Mg2AlNbO6 [R3]
functional: DFT (r2SCAN)
mean atomic volume: 10.1 Å³/atom

cubic titanium carbide, +1.5% axial strain in the [110] direction
functional: DFT (LDA)
lowest optical-branch frequency at the BZ center (negative for an imaginary mode): 528.0 cm⁻¹

ZnGaNO [Pmc2_1], fixed ZnAlNO cell
functional: hybrid DFT (HSE06)
calculated direct band gap: 2.941 eV

InAl3N4 [Amm2]
functional: hybrid DFT (HSE06)
calculated VBM–CBM gap: 3.17 eV